First-principles data

| Compound | Space group | Theory | Remark | net magnetic moment μ [μB/atom] |
|---|---|---|---|---|
| BaCu2S2 | Pnma, #62 | r2SCAN | - | 0.00 |
| Al2Cu2Se3Te | C2, #5 | r2SCAN+rVV10 | - | 0.00 |
| Cs2F5V | P4/mmm, #123 | r2SCAN | - | 0.00 |
| CdDyGa | P-62m, #189 | r2SCAN | 4f moments left out | 0.00 |
| Ga2Mn6Sn4Th | P6/mmm, #191 | r2SCAN | the magnetic order is undecided | 1.62 |
| C2GaTa4 | Cmcm, #63 | r2SCAN | - | 0.00 |
| CaMgPt | Pnma, #62 | r2SCAN | - | 0.00 |
| RaCaDy4O8 | Pmc21 | PBE0 | 4f moments left out | 0.00 |
| PbTeY2 | I4_1/amd, #141 | r2SCAN+rVV10 | - | 0.00 |
| Er5P4S | I4/m, #87 | r2SCAN | 4f moments left out | 0.00 |
| CrO6Pb3 | Cmc2_1, #36 | r2SCAN+U | - | 0.00 |
| Co3Se8 | R-3, #148 | r2SCAN | - | 0.09 |
| O22Sn5W8 | P6_3/m, #176 | HSE06 | - | 0.00 |
| Zn2PN3 | Cmc21 | HSE06 | - | 0.00 |
| CdPb3Tm2 | Cmmm, #65 | r2SCAN | 4f moments left out | 0.00 |
| aluminum monosulfide | R3m, #160 | HSE06+D3 | - | 0.00 |
| LaSc2S4 | Pnma | r2SCAN | - | 0.00 |
| Bi4In4K3 | Immm, #71 | r2SCAN+rVV10 | - | 0.00 |
| As2NiO7Zn | P2_1/c, #14 | r2SCAN+U | - | 0.00 |
| Li3Sb2(BO3)3 | P21/c | r2SCANh | - | 0.00 |
| monoclinic LuAM | - | r2SCAN | - | 0.00 |
| CaPbTe2 | R-3m | r2SCAN+rVV10 | - | 0.00 |
| titanium(IV) carbonate | P2_1/c, #14 | HSE06 | - | 0.00 |
| In5S6Tl | P2_1/m, #11 | r2SCAN+rVV10 | - | 0.00 |
| HgS2Zr | R-3m, #166 | r2SCAN+rVV10 | - | 0.00 |
| C3N6Yb2 | R-3c, #167 | r2SCAN | - | 0.18 |
| CsHgBi3 | Cmcm | r2SCAN+rVV10 | - | 0.00 |
| Ca6Mg2O | Fm-3m | r2SCAN | - | 0.00 |
| Cs2TlFeF6 | Fm-3m | r2SCAN+U | - | 0.00 |
| BiHZr | P-6m2, #187 | optB86b-vdW | - | 0.00 |
| O6PtSr4 | R-3c, #167 | r2SCAN | - | 0.00 |
| Fe12SiB5 | I422 | r2SCAN | - | 1.52 |